{"formula": "interstitial O in amorphous InGaZnO4 (cooled at 270 K/ps)", "case": "at a site where it rests at charge 0 as a peroxide ion, with O bonded to Ga at 2.05 Å, and O bonded to Zn at 1.98 Å, In at 2.28 Å, In at 2.29 Å", "xc": "DD-PBE0", "remark": "a learned potential made the glass; not checked against measurements, and a related check on crystals missed; one site in one model; includes a lasting rearrangement of the glass", "transition level (0/2-) below Ec [eV]": 1.64, "transition level (0/2-) above Ev [eV]": 1.86}
{"formula": "nitrogen-on-oxygen substitutional defect in amorphous indium-gallium-zinc oxide (In:Ga:Zn molar ratio of 1:4:1)", "case": "parent site O, CN = 3: Ga (1.82 Å), Zn (1.96 Å), In (2.08 Å)", "xc": "r2SCAN", "remark": "a learned potential made the glass; not checked against measurements, and a related check on crystals missed; the RPA puts such levels lower in energy; one site in one model", "transition level (1+/1-) below Ec [eV]": 0.87}
{"formula": "nitrogen substituting for oxygen in amorphous indium zinc oxide with In:Zn = 1:1", "case": "O site, first-shell In at 2.10, 2.14, 2.17 and 2.18 Å in the undefected cell", "xc": "HSE06 (relaxed in HSE06)", "remark": "a learned potential made the glass; not checked against measurements, and a related check on crystals missed; the RPA puts such levels lower in energy; one site in one model", "transition level (1+/1-) below Ec [eV]": 0.50}
{"formula": "O interstitial in amorphous Ga-Zn-O (Ga:Zn = 5:1)", "case": "site where the 0 charge state forms a peroxide anion, each O coordinated to two Ga, at 1.93 and 1.95 Å for one O and 2.02 and 2.04 Å for the other", "xc": "HSE06", "remark": "a learned potential made the glass; not checked against measurements, and a related check on crystals missed; the RPA puts such levels lower in energy; one site in one model; includes a lasting rearrangement of the glass", "transition level (0/2-) below Ec [eV]": 1.76}